amorphous SiO2 with a methylated surface, used as a model of SiOCH, having 2.8 Si-CH3 and 1.4 OH per square nanometer, reaction O-H* + SiMe3(NMe2) → O-SiMe3* + HNMe2 (SiMe3(NMe2) = (dimethylamino)trimethylsilane), 1.45 nm² cell, gas at 10 Pa / transition-state theory on optB88-vdW//r2SCAN+rVV10 (remark: r2SCAN+rVV10 missed its lab check on sticking probabilities; one patch of a glass that a learned potential made; the slab may have a lower form) / Arrhenius activation energy of the reaction from the adsorbed state (250 °C): 0.55 eV / log10 of the rate constant of the reaction from the adsorbed state in s⁻¹ (250 °C): 6.6 / log10 of the reverse rate constant in s⁻¹ (250 °C): -0.5 / log10 of the reaction probability per collision (250 °C): -3.1